{"compound": "Cu₅Zr₁₂N₁₈", "space_group": "P6̄2m", "method": "PBEsol", "D_calc [g/cm³]": 5.93, "energy relative to competing phases [meV per atom]": 105, "density of states at the Fermi level [per eV per atom]": 0.43}
{"compound": "TiO(NO3)2", "space_group": "C2/c", "method": "r²SCAN+U+rVV10", "D_calc [g/cm³]": 2.34, "energy relative to competing phases [meV per atom]": 41}
{"compound": "Mo₄NiC₂", "space_group": "I4/mmm", "method": "r2SCAN", "D_calc [g/cm³]": 9.21, "energy relative to competing phases [meV per atom]": 202, "E_coh per atom [eV/atom]": 5.97, "density of states at the Fermi level [per eV per atom]": 0.78}
{"compound": "Ti₂VFe₆AlSi₂", "space_group": "Immm", "method": "r²SCAN+rVV10", "D_calc [g/cm³]": 6.97, "energy relative to competing phases [meV per atom]": 2, "E_coh per atom [eV/atom]": 5.26}
{"compound": "Sc₂Hf₁₄Ga₅C₁₀Br", "space_group": "P6̄m2", "method": "r2SCAN", "D_calc [g/cm³]": 10.61, "energy relative to competing phases [meV per atom]": 26, "E_coh per atom [eV/atom]": 6.86, "density of states at the Fermi level [per eV per atom]": 0.22}
{"compound": "SrPd5P3", "space_group": "Cmcm", "method": "r2SCAN", "D_calc [g/cm³]": 7.73, "E_coh per atom [eV/atom]": 4.32, "density of states at the Fermi level [per eV per atom]": 0.346}
{"compound": "diyttrium carbide electride", "space_group": "R3̄m", "method": "r2SCAN", "D_calc [g/cm³]": 4.53, "energy relative to competing phases [meV per atom]": -65, "E_coh per atom [eV/atom]": 5.70, "density of states at the Fermi level [per eV per atom]": 0.41}
{"compound": "ScAu₂In", "space_group": "P2/m", "method": "r2SCAN", "D_calc [g/cm³]": 11.60, "E_coh per atom [eV/atom]": 3.94, "density of states at the Fermi level [per eV per atom]": 0.356}
{"compound": "SmTa₂₆C₂₇", "space_group": "P3̄m1", "method": "r2SCAN", "D_calc [g/cm³]": 14.12, "energy relative to competing phases [meV per atom]": 21, "density of states at the Fermi level [per eV per atom]": 0.29}
{"compound": "Ni₅Cr₂O₈", "space_group": "Immm", "method": "r²SCAN+U", "D_calc [g/cm³]": 6.06, "energy relative to competing phases [meV per atom]": 56}
{"compound": "Sc₃AsS₃", "space_group": "Pm3̄m", "method": "r²SCAN+rVV10", "D_calc [g/cm³]": 3.54, "energy relative to competing phases [meV per atom]": 140, "E_coh per atom [eV/atom]": 5.46}
{"compound": "Zr3Se2", "space_group": "I4/mmm", "method": "r²SCAN+rVV10", "D_calc [g/cm³]": 6.62, "energy relative to competing phases [meV per atom]": 65, "E_coh per atom [eV/atom]": 5.90, "density of states at the Fermi level [per eV per atom]": 0.33}
{"compound": "K₂ZnH₂Te", "space_group": "Pmmn", "method": "r²SCAN+rVV10", "D_calc [g/cm³]": 3.03, "energy relative to competing phases [meV per atom]": 7, "E_coh per atom [eV/atom]": 2.40}
{"compound": "MgH2", "space_group": "Fm-3m", "method": "r2SCAN", "D_calc [g/cm³]": 1.65, "energy relative to competing phases [meV per atom]": 112, "E_coh per atom [eV/atom]": 2.28, "density of states at the Fermi level [per eV per atom]": 0.06, "experimental value": "MgH2 (P42/mnm): cohesive energy 2.27 eV per atom; MgH2 (rutile, P42/mnm): density 1.419 g/cm³ (X-ray)"}
{"compound": "GaGe₂Bi", "space_group": "I4̄2d", "method": "r²SCAN+rVV10", "D_calc [g/cm³]": 6.48, "energy relative to competing phases [meV per atom]": 107, "E_coh per atom [eV/atom]": 3.31, "density of states at the Fermi level [per eV per atom]": 0.07}
{"compound": "Sr₂Ho₃Ir₄Si₁₀", "space_group": "P4/mbm", "method": "r2SCAN", "D_calc [g/cm³]": 8.14, "density of states at the Fermi level [per eV per atom]": 0.377}
{"compound": "CsAlGeO₄", "space_group": "Pna2₁", "method": "r2SCAN", "D_calc [g/cm³]": 4.04, "energy relative to competing phases [meV per atom]": -38, "E_coh per atom [eV/atom]": 5.24}
{"compound": "ScHfOs₂", "space_group": "Fm3̄m", "method": "PBEsol", "D_calc [g/cm³]": 15.32, "energy relative to competing phases [meV per atom]": 8, "density of states at the Fermi level [per eV per atom]": 0.63}
{"compound": "K3ScBr6", "space_group": "R-3", "method": "r²SCAN+rVV10", "D_calc [g/cm³]": 3.08, "energy relative to competing phases [meV per atom]": 31, "E_coh per atom [eV/atom]": 3.56}
{"compound": "Sr₄HfTiGe₂O₁₂", "space_group": "P3₂21", "method": "r2SCAN", "D_calc [g/cm³]": 6.36, "energy relative to competing phases [meV per atom]": 38, "E_coh per atom [eV/atom]": 6.00}
{"compound": "V16Cd8C11", "space_group": "R-3m", "method": "r2SCAN", "D_calc [g/cm³]": 7.12, "E_coh per atom [eV/atom]": 5.21, "density of states at the Fermi level [per eV per atom]": 0.49}
{"compound": "Tm₆MgSb₂", "space_group": "P6̄2m", "method": "r2SCAN", "D_calc [g/cm³]": 8.64, "energy relative to competing phases [meV per atom]": 76, "density of states at the Fermi level [per eV per atom]": 0.68}
{"compound": "CoFeSi₂O₆", "space_group": "P2₁/c", "method": "r²SCAN+U", "D_calc [g/cm³]": 4.08, "energy relative to competing phases [meV per atom]": -1}
{"compound": "ScTiC", "space_group": "F4̄3m", "method": "r2SCAN", "D_calc [g/cm³]": 3.79, "energy relative to competing phases [meV per atom]": 85, "E_coh per atom [eV/atom]": 6.06, "density of states at the Fermi level [per eV per atom]": 0.71}